Calculated properties

At the DFT (r2SCAN) level, Sc2TaRe3(11-20) (R-3m, No. 166) shows a WF of 4.03 eV. At the DFT (r2SCAN) level, Y3Ni2(10-1) (C2/m, No. 12) shows a WF of 2.72 eV. At the DFT (r2SCAN) level, CaAu(010) (Cmcm, No. 63) shows a WF of 2.62 eV. At the r2SCAN+rVV10 level, the (110) surface of Y2C2Te (I41/amd) shows a WF of 2.96 eV. According to DFT (r2SCAN), Li2NbNi5Sb2(001) (I4/mmm, No. 139) (spin polarization neglected) has a WF of 3.43 eV. According to DFT (r2SCAN), TiVMoN3(20-1) (P2_1/m, No. 11) has a WF of 3.56 eV. According to DFT (r2SCAN), TiVSb4(112) (P4/mcc, No. 124) has a WF of 4.44 eV. According to DFT (r2SCAN), CsTi2TaS6(0001) (P-62m, No. 189) has a WF of 1.70 eV. At the DFT (r2SCAN) level, ScTi6C3O6(0001) (P-31m, No. 162) shows a WF of 2.23 eV. At the DFT (r2SCAN) level, B2 MgTl(211) (Pm-3m, No. 221) shows a WF of 3.73 eV. According to DFT (r2SCAN), the (11-22) surface of La5Ge3 (P63/mcm) has a WF of 2.94 eV. According to DFT (r2SCAN), Zr2GaSi3(102) (Pmma, No. 51) has a WF of 4.44 eV. At the DFT (r2SCAN) level, Y3Ge8(010) (Immm, No. 71) shows a WF of 3.98 eV. At the DFT (r2SCAN) level, ZrTaN2(10-12) (P6_3/mmc, No. 194) shows a WF of 3.54 eV. According to DFT (r2SCAN), Co2SiP(011) (P2_1/c, No. 14) (spin polarization neglected) has a WF of 5.20 eV. At the DFT (r2SCAN) level, Ba3Ca3CuSb2(10-10) (P-62m, No. 189) shows a WF of 2.04 eV.